{"compound": "Ti1 W2(010) surface", "space_group": "Cmmm", "system": "film thickness 20.2 Å", "method": "DFT-PBEsol", "remark": "doubtful: it includes the strain energy of another functional's geometry", "surface energy [J/m²]": 2.93}
{"compound": "Ta1 Te4(100) surface", "space_group": "P4/mcc", "system": "film thickness 6.6 Å", "method": "DFT-PBE", "surface energy [J/m²]": 0.10}